Simulation summary

PBE+D3(BJ) predicts that ZrTiSe2Te2 in #10 has a shortest Se–neighbor distance in the first coordination shell of 2.585 Å and a longest Se bond length in the first coordination shell of 2.666 Å.
rev-vdW-DF2 predicts that SnGe3SSe3 in #6 has a shortest Se–neighbor distance in the first coordination shell of 2.576 Å and a longest Se bond length in the first coordination shell of 2.837 Å.
DFT-PBE predicts that MgMnSe2 in #8 has a shortest Se–neighbor distance in the first coordination shell of 2.543 Å and a longest Se bond length in the first coordination shell of 2.607 Å.